DFT results

crystal & symmetry & system & method & remark & result \\
\hline
alpha-Al$_{2}$O$_{3}$ & - & O vacancy next to La on the Al site, net spin moment: 1 μB for charge +3, 0 μB for charge +2 & r2SCAN & one charge would lose its carrier to a band; such values missed their lab check & effective mode energy in charge state +3, one-dimensional +3/+2 configuration coordinate 48 meV; E$_{rel}$ (q = +2, from the q = +3 geometry) 1.26 eV; HR factor, q = +2, starting at the q = +3 geometry 17; effective mode energy in charge state +2, one-dimensional +3/+2 configuration coordinate 63 meV; photoluminescence linewidth at 0 K for recombination of a conduction-band electron with the defect in charge state +3 0.78 eV \\
rhombohedral LaAlO$_{3}$ & #167 & La vacancy, net spin moment: 5 μB for charge +2, 4 μB for charge +1 & HISS & such values missed their lab check & effective mode energy in charge state +2, one-dimensional +2/+1 configuration coordinate 27 meV; E$_{rel}$ (q = +1, from the q = +2 geometry) 1.37 eV; HR factor, q = +1, starting at the q = +2 geometry 39; effective mode energy in charge state +1, one-dimensional +2/+1 configuration coordinate 30 meV \\
InGaZnO$_{4}$ & #10 & F interstitial defect next to Mg on the Zn site, ordered cations, spin moment of 2 μB in the +1 charge state and 1 μB in the 0 charge state, with the 0 state in a metastable geometry & HISS & the same atoms are lower as another defect; the spin is unsure; such values missed their lab check & effective mode energy in charge state +1, one-dimensional +1/0 configuration coordinate 25 meV; E$_{rel}$ (q = 0, from the q = +1 geometry) 1.45 eV; HR factor, q = 0, starting at the q = +1 geometry 51; effective mode energy in charge state 0, one-dimensional +1/0 configuration coordinate 25 meV; photoluminescence linewidth at 0 K for recombination of a conduction-band electron with the defect in charge state +1 0.49 eV \\
monoclinic ZrO2 & P21/c & Mg on Zr's site, net spin 1 μB at charge -1 and 0 μB at charge -2 & r2SCAN & one charge is never the lowest (negative U); such values missed their lab check & effective mode energy in charge state -1, one-dimensional -1/-2 configuration coordinate 30 meV; E$_{rel}$ (q = -2, from the q = -1 geometry) 1.09 eV; HR factor, q = -2, starting at the q = -1 geometry 23; effective mode energy in charge state -2, one-dimensional -1/-2 configuration coordinate 41 meV; photoluminescence linewidth at 0 K for recombination of a conduction-band electron with the defect in charge state -1 0.59 eV \\
anatase TiO2 & I41/amd & N on O's site, net spin 2 μB at charge +3 and 1 μB at charge +2, in a metastable form at charge +3 & r2SCAN & one charge is never the lowest (negative U); a lower electronic state was found; one vibration describes it poorly; such values missed their lab check & effective mode energy in charge state +3, one-dimensional +3/+2 configuration coordinate 24 meV; HR factor, q = +2, starting at the q = +3 geometry 45; effective mode energy in charge state +2, one-dimensional +3/+2 configuration coordinate 28 meV \\
cubic Sc$_{2}$O$_{3}$ & - & Mg on the Sc site, Sc site with 6 O ligands, mean bond length 2.12 Å, net spin moment 2 μB when the charge is +1 and 1 μB when it is 0 & r2SCAN & the same atoms are lower as another defect; one charge would lose its carrier to a band; such values missed their lab check & effective mode energy in charge state +1, one-dimensional +1/0 configuration coordinate 26 meV; E$_{rel}$ (q = 0, from the q = +1 geometry) 0.64 eV; HR factor, q = 0, starting at the q = +1 geometry 11; effective mode energy in charge state 0, one-dimensional +1/0 configuration coordinate 48 meV; photoluminescence linewidth at 0 K for recombination of a conduction-band electron with the defect in charge state +1 0.43 eV \\
GaAs & - & H interstitial defect next to an As vacancy, net spin moment: 1 μB for charge +1, 0 μB for charge 0 & HISS & one charge is never the lowest (negative U); one vibration describes it poorly; such values missed their lab check & effective mode energy in charge state +1, one-dimensional +1/0 configuration coordinate 10 meV; HR factor, q = 0, starting at the q = +1 geometry 52; effective mode energy in charge state 0, one-dimensional +1/0 configuration coordinate 15 meV; photoluminescence linewidth at 0 K for recombination of a conduction-band electron with the defect in charge state +1 0.11 eV \\
rutile SnO2 & P42/mnm & Si on Sn's site, net spin 1 μB at charge +1 and 0 μB at charge 0 & r2SCAN & one charge would lose its carrier to a band; such values missed their lab check & effective mode energy in charge state +1, one-dimensional +1/0 configuration coordinate 23 meV; E$_{rel}$ (q = 0, from the q = +1 geometry) 0.37 eV; HR factor, q = 0, starting at the q = +1 geometry 6.1; effective mode energy in charge state 0, one-dimensional +1/0 configuration coordinate 38 meV; photoluminescence linewidth at 0 K for recombination of a conduction-band electron with the defect in charge state +1 0.39 eV \\
GaN & - & Mg on the Ga site next to Li on the Ga site, net spin moment: 2 μB for charge -1, 1 μB for charge -2 & HSE06 & the pair isn't bound at some charges; such values missed their lab check & effective mode energy in charge state -1, one-dimensional -1/-2 configuration coordinate 35 meV; E$_{rel}$ (q = -2, from the q = -1 geometry) 0.75 eV; HR factor, q = -2, starting at the q = -1 geometry 16; effective mode energy in charge state -2, one-dimensional -1/-2 configuration coordinate 42 meV; photoluminescence linewidth at 0 K for recombination of a conduction-band electron with the defect in charge state -1 0.45 eV \\
cubic Y2O3 & Ia-3 & Al on Y's site, on the Y site with 6 O neighbours at a mean 2.28 Å, net spin 1 μB at charge +1 and 0 μB at charge 0 & r2SCAN & such values missed their lab check & effective mode energy in charge state +1, one-dimensional +1/0 configuration coordinate 29 meV; E$_{rel}$ (q = 0, from the q = +1 geometry) 0.99 eV; HR factor, q = 0, starting at the q = +1 geometry 22; effective mode energy in charge state 0, one-dimensional +1/0 configuration coordinate 38 meV; photoluminescence linewidth at 0 K for recombination of a conduction-band electron with the defect in charge state +1 0.54 eV \\
HfZrO$_{4}$ & #7 & Zn on the Hf site, net spin moment: 0 μB for charge 0, 1 μB for charge -1 & r2SCAN & one charge is never the lowest (negative U); one vibration describes it poorly; such values missed their lab check & effective mode energy in charge state 0, one-dimensional 0/-1 configuration coordinate 60 meV; effective mode energy in charge state -1, one-dimensional 0/-1 configuration coordinate 28 meV \\
beta-Ga$_{2}$O$_{3}$ & #12 & H interstitial defect next to Ca on the Ga site, Ga site with 6 O ligands, mean bond length 2.00 Å, net spin moment 1 μB when the charge is +1 and 0 μB when it is 0 & r2SCAN & one charge would lose its carrier to a band; such values missed their lab check & effective mode energy in charge state +1, one-dimensional +1/0 configuration coordinate 26 meV; E$_{rel}$ (q = 0, from the q = +1 geometry) 0.40 eV; HR factor, q = 0, starting at the q = +1 geometry 6.6; effective mode energy in charge state 0, one-dimensional +1/0 configuration coordinate 37 meV; photoluminescence linewidth at 0 K for recombination of a conduction-band electron with the defect in charge state +1 0.40 eV \\
zircon-type ZrSiO$_{4}$ & - & La on the Zr site, net spin moment: 1 μB for charge 0, 0 μB for charge -1 & r2SCAN & depends on the cell's size; less sure for a partly filled level; such values missed their lab check & effective mode energy in charge state 0, one-dimensional 0/-1 configuration coordinate 40 meV; E$_{rel}$ (q = -1, from the q = 0 geometry) 0.34 eV; HR factor, q = -1, starting at the q = 0 geometry 4.0; effective mode energy in charge state -1, one-dimensional 0/-1 configuration coordinate 50 meV; photoluminescence linewidth at 0 K for recombination of a conduction-band electron with the defect in charge state 0 0.42 eV \\
4H-SiC & - & Al on the Si site next to Al on the Si site, both on k sites of Si, spin moment 2 μB in charge state 0 and 1 μB in charge state -1, metastable in charge state -1 & HSE06 & the spin is unsure; such values missed their lab check & effective mode energy in charge state 0, one-dimensional 0/-1 configuration coordinate 48 meV; E$_{rel}$ (q = -1, from the q = 0 geometry) 0.14 eV; HR factor, q = -1, starting at the q = 0 geometry 1.6; effective mode energy in charge state -1, one-dimensional 0/-1 configuration coordinate 60 meV; photoluminescence linewidth at 0 K for recombination of a conduction-band electron with the defect in charge state 0 0.28 eV \\
GaP & - & Si on the P site, net spin moment: 1 μB for charge 0, 0 μB for charge -1 & HSE06 & such values missed their lab check & effective mode energy in charge state 0, one-dimensional 0/-1 configuration coordinate 18 meV; E$_{rel}$ (q = -1, from the q = 0 geometry) 0.15 eV; HR factor, q = -1, starting at the q = 0 geometry 5.4; effective mode energy in charge state -1, one-dimensional 0/-1 configuration coordinate 26 meV; photoluminescence linewidth at 0 K for recombination of a conduction-band electron with the defect in charge state 0 0.17 eV \\